DFT results

Crystal; System; Method; Remark; Excess stress per surface in the direction of the 7.13 Å cell edge (positive values tensile) [N/m]; Excess stress per surface transverse to the 7.13 Å cell edge (positive values tensile) [N/m]; Absolute excess shear stress per surface along the 7.13 Å lattice vector [N/m]
freestanding (111)-oriented film of R3-phase HfO2 (5 cation layers thick); indexed on a 5.1 × 5.1 × 5.1 Å cell, with 4 H2O taken up on each face per 44 Å² cell, faces named by its polarization as cut; r2SCAN+rVV10; "not checked against measurements; the film left that phase as it relaxed, and what it became depends on the search"; 5.26; -6.53; 2.07